r²SCAN+rVV10 predicts that Li2CdSnSe4 (space group I-42m, No. 121) has a density of 4.53 g cm⁻³, a decomposition energy (negative if stable) of -18 meV per atom and a cohesive energy of 3.26 eV atom⁻¹. Experimentally, Li2CdSnSe4 (orthorhombic) has a density of 4.511 g/cm³ (calculated from X-ray cell).

r²SCAN gives V15FeC8 (space group Cm, No. 8) a density of 5.93 g cm⁻³, a decomposition energy (negative if stable) of 60 meV per atom, a cohesive energy of 6.15 eV atom⁻¹ and a D(EF) of 0.43 per eV per atom.

r²SCAN+rVV10 predicts that HfVGa (space group Imma, No. 74) has a density of 9.92 g cm⁻³, a decomposition energy (negative if stable) of 40 meV per atom, a cohesive energy of 5.29 eV atom⁻¹ and a D(EF) of 0.60 per eV per atom.

r²SCAN predicts that ScPt12 (space group R-3, No. 148) (NM calculation) has a density of 19.70 g cm⁻³, a cohesive energy of 5.87 eV atom⁻¹ and a D(EF) of 1.317 per eV per atom.

r²SCAN predicts that NbWSi (space group Pnma) has a density of 10.86 g cm⁻³, a decomposition energy (negative if stable) of 26 meV per atom, a cohesive energy of 6.79 eV atom⁻¹ and a D(EF) of 0.56 per eV per atom.

r²SCAN gives higher manganese silicide Mn4Si7 a density of 5.39 g cm⁻³, a decomposition energy (negative if stable) of 18 meV per atom and a cohesive energy of 4.39 eV atom⁻¹. In the lab, Mn4Si7 (P-4c2) shows a density of 5.186 g/cm³ (tetragonal Mn4Si7 type).

r²SCAN gives Sc10Ge3Sb3 (space group Amm2, No. 38) a density of 4.98 g cm⁻³, a decomposition energy (negative if stable) of 24 meV per atom, a cohesive energy of 4.65 eV atom⁻¹ and a D(EF) of 0.69 per eV per atom.

r²SCAN+rVV10 predicts that Y5BiTe5 (space group Cm, No. 8) has a density of 6.20 g cm⁻³, a decomposition energy (negative if stable) of 10 meV per atom, a cohesive energy of 4.91 eV atom⁻¹ and a D(EF) of 0.37 per eV per atom.

HSE06+D3 predicts that Cu3SnS4 (space group I-42m) has a density of 4.87 g cm⁻³. In the lab, it shows a density of 4.56 g/cm³ (kuramite).

r²SCAN gives Y17Zr6MoO36 (space group P1) a density of 5.24 g cm⁻³, a decomposition energy (negative if stable) of 130 meV per atom and a cohesive energy of 7.15 eV atom⁻¹.

r²SCAN predicts that K3IrO4 (space group P2/c, No. 13) has a density of 5.00 g cm⁻³, a decomposition energy (negative if stable) of 84 meV per atom and a cohesive energy of 3.94 eV atom⁻¹.

r²SCAN predicts that Ta8Al (space group R-3, No. 148) has a density of 15.25 g cm⁻³, a decomposition energy (negative if stable) of 79 meV per atom, a cohesive energy of 7.50 eV atom⁻¹ and a D(EF) of 1.24 per eV per atom.

r²SCAN predicts that CaCuSb (space group Immm) (no spin) has a density of 5.24 g cm⁻³, a cohesive energy of 3.43 eV atom⁻¹ and a D(EF) of 0.133 per eV per atom.

r²SCAN gives PrPt2Zn4 (space group P42/mnm, No. 136) a density of 10.81 g cm⁻³, a decomposition energy (negative if stable) of -23 meV per atom and a D(EF) of 0.39 per eV per atom.

r²SCAN+U predicts that Nd8NiGa7O24 (space group P-1) has a density of 7.50 g cm⁻³.

r²SCAN gives orthorhombic copper germanide a density of 8.80 g cm⁻³, a decomposition energy (negative if stable) of 17 meV per atom and a D(EF) of 0.26 per eV per atom.

r²SCAN predicts that 1T-zirconium ditelluride (space group P-3m1, No. 164) has a density of 5.89 g cm⁻³, a decomposition energy (negative if stable) of -86 meV per atom, a cohesive energy of 4.48 eV atom⁻¹ and a D(EF) of 0.14 per eV per atom. Experimentally, it has a density of 6.38 g/cm³ and a cohesive energy of 4.58 eV per atom (heats of formation).

r²SCAN predicts that Pd2Zn (space group I4/mmm, No. 139) has a density of 10.81 g cm⁻³, a decomposition energy (negative if stable) of 13 meV per atom, a cohesive energy of 3.69 eV atom⁻¹ and a D(EF) of 0.30 per eV per atom.

r²SCAN+rVV10 predicts that Nd4GeSe3 (space group I4/mmm, No. 139) has a density of 6.87 g cm⁻³, a decomposition energy (negative if stable) of -6 meV per atom and a D(EF) of 0.34 per eV per atom.

BEEF-vdW gives BaGdO2 (space group R-3m, No. 166) a density of 7.54 g cm⁻³, a decomposition energy (negative if stable) of 90 meV per atom and a D(EF) of 0.52 per eV per atom.

r²SCAN predicts that CaHf2N3 (space group P-3m1, No. 164) has a density of 9.75 g cm⁻³, a decomposition energy (negative if stable) of -10 meV per atom, a cohesive energy of 6.72 eV atom⁻¹ and a D(EF) of 0.17 per eV per atom.

r²SCAN gives Pt2SeS (space group P-4m2, No. 115) a density of 10.34 g cm⁻³, a decomposition energy (negative if stable) of 23 meV per atom and a cohesive energy of 4.66 eV atom⁻¹.

r²SCAN+rVV10 predicts that Ba5In2Sb6 (space group Pbam, No. 55) has a density of 5.53 g cm⁻³, a decomposition energy (negative if stable) of -13 meV per atom and a cohesive energy of 3.61 eV atom⁻¹. When Ba5In2Sb6 (Pbam) is measured, the density is 5.59 g/cm³ (orthorhombic, calculated from lattice parameters).

r²SCAN+rVV10 predicts that PdBi (space group P63/mmc, No. 194) has a density of 11.75 g cm⁻³, a decomposition energy (negative if stable) of -44 meV per atom, a cohesive energy of 3.80 eV atom⁻¹ and a D(EF) of 0.42 per eV per atom. In the lab, PdBi (P63/mmc) shows a density of 11.88 g/cm³ (sobolevskite, X-ray density).